First-principles data

Ti2Fe2IrPtAl2 (No. 115), Mössbauer hyperfine parameters of 193Ir
functional: DFT-r2SCAN
Ir Mössbauer shift δ (w.r.t. Ir metal): 1.07 mm/s

Co2IrSi (F-43m), 193Ir Mössbauer spectrum
functional: DFT-r2SCAN
Ir Mössbauer shift δ (w.r.t. Ir metal): 0.41 mm/s

beta-IrSn4, Mössbauer hyperfine parameters of 193Ir
functional: DFT-r2SCAN
Ir Mössbauer shift δ (w.r.t. Ir metal): -0.38 mm/s

CoNi2RhIr (No. 11), Mössbauer hyperfine parameters of 193Ir
functional: DFT-r2SCAN
Ir Mössbauer shift δ (w.r.t. Ir metal): 0.68 mm/s

Y2Ir3Cu (No. 166), Mössbauer hyperfine parameters of 193Ir
functional: DFT-r2SCAN
Ir Mössbauer shift δ (w.r.t. Ir metal): 0.99 mm/s

NbRhIrZn (No. 119), Mössbauer hyperfine parameters of 193Ir
functional: DFT-r2SCAN
Ir Mössbauer shift δ (w.r.t. Ir metal): 0.64 mm/s

Y6IrBr10 (P-1), 193Ir Mössbauer spectrum
functional: r²SCAN+rVV10
Ir Mössbauer shift δ (w.r.t. Ir metal): 3.52 mm/s

IrSnP (No. 14), Mössbauer hyperfine parameters of 193Ir
functional: DFT-r2SCAN
Ir Mössbauer shift δ (w.r.t. Ir metal): 0.21 mm/s